{"compound": "PbO2", "space_group": "#141", "method": "PBEsol", "density of electronic states g(E) within roughly 0.2 eV on either side of the Fermi level [states/eV per atom]": 0.517}